transition-state theory on r2SCAN+rVV10 run on a-MoO3 surface (4.1 OH nm⁻²) representing the native oxide of molybdenum, reaction Ru(EtCp)2 → C14H17Ru* + H* (by C-H scission; Ru(EtCp)2 = bis(ethylcyclopentadienyl)ruthenium) at a full inhibitor layer of bis(dimethylamino)dimethylsilane (bound by SiMe2(NMe2)2 + H* → SiC4H12N* + C2H7N; 2.0 per nm²), less one molecule per cell,, 1.46 nm² supercell, gas pressure 10 Pa (remark: not checked against measurements; from a constrained structure, not a true saddle; one patch of a glass that a learned potential made; with estimated vibrations) finished: log10 of the reverse rate constant in s⁻¹ at 250 °C = 4.7
transition-state theory on r2SCAN+rVV10 run on bare W(110) surface, reaction C3H4F3S* → C3H4F3* + S* at a full inhibitor layer of CF3C2H4SH (bound by CF3C2H4SH → C3H4SF3* + ½ H2; 6.1 per nm²), cell footprint 1.48 nm² (remark: this method missed its lab check on layers' densities and losses; the products may lie far above their lowest places; the top and products are at different molecules of the layer; with estimated vibrations) finished: log10 of the reverse rate constant in s⁻¹ at 250 °C = 3.8
transition-state theory on r2SCAN+rVV10 run on bare Pt(111) surface, reaction [C4H9O3P]H* + MoO2Cl2 → [C4H9O3P]MoO2Cl* + HCl at a full inhibitor layer of butylphosphonic acid (bound by BuPO3H2 → PC4H10O3* + ½ H2; 4.8 per nm²), 1.67 nm² supercell, gas pressure 10 Pa (remark: not checked against measurements; a chelated product may be lower; with estimated vibrations) finished: log10 of the reverse rate constant in s⁻¹ at 400 °C = 12.2
transition-state theory on r2SCAN+rVV10 run on Al2O3 (amorphous, 7.2 surface F per nm²), reaction F* + MoCl5 → Cl* + MoFCl4, 1.11 nm² supercell, gas pressure 10 Pa (remark: this method missed its lab check on sticking probabilities; one patch of a glass that a learned potential made; other bonds change too; the slab has a lower form; with estimated vibrations) finished: log10 of the reverse rate constant in s⁻¹ at 250 °C = 8.8
transition-state theory on optB88-vdW//r2SCAN+rVV10 run on bare Mo(110), reaction C4H7O* → C3H7* + CO* at a full inhibitor layer of butanoic acid (bound by nPrCOOH → C4H7O* + O* + ½ H2; 3.9 per nm²), 1.54 nm² cell (remark: r2SCAN+rVV10 missed its lab check on layers' densities and losses; the products may lie far above their lowest places; with estimated vibrations) finished: log10 of the reverse rate constant in s⁻¹ at 250 °C = 12.4
transition-state theory on rev-vdW-DF2//r2SCAN+rVV10 run on amorphous HfO2 with 6.7 OH per nm², reaction [C6H4N3]* + HfCp(NMe2)3 → NMe2* + [C6H4N3]Hf(C5H5)(NMe2)2* (HfCp(NMe2)3 = (cyclopentadienyl)tris(dimethylamido)hafnium) at a full inhibitor layer of benzotriazole (bound by benzotriazole + OH* → C6H4N3* + H2O; 4.2 per nm²), 1.19 nm² cell, gas at 10 Pa (remark: not checked against measurements; a higher saddle may lie on the way; a product has no bond to the surface, and might desorb; from a constrained structure, not a true saddle; one patch of a glass that a learned potential made; with estimated vibrations) finished: log10 of the reverse rate constant in s⁻¹ at 250 °C = -13.2
transition-state theory on r2SCAN+rVV10 run on bare Ru(0001) surface, reaction TiI4 → TiI3* + I* at a full inhibitor layer of aniline (bound by aniline → C6H6N* + ½ H2; 1.9 per nm²), 1.57 nm² supercell, gas pressure 10 Pa (remark: not checked against measurements; from a constrained structure, not a true saddle; other bonds change too; the inhibitors move aside, over an unknown barrier; with estimated vibrations) finished: log10 of the reverse rate constant in s⁻¹ at 400 °C = 12.1, base-10 logarithm of the reactive sticking coefficient, 400 °C = 0.0
transition-state theory on r2SCAN+rVV10 run on H-capped germanium (100)-(2×1) surface, one H on each atom of the dimers, reaction Ge-H* + RuO4 → Ge-(RuO4·H)*, 1.28 nm² supercell, gas pressure 10 Pa (remark: this method missed its lab check on sticking probabilities; a lower path may exist; the path was followed in a higher electronic state) finished: log10 of the reverse rate constant in s⁻¹ at 250 °C = -6.7, base-10 logarithm of the reactive sticking coefficient, 250 °C = -0.1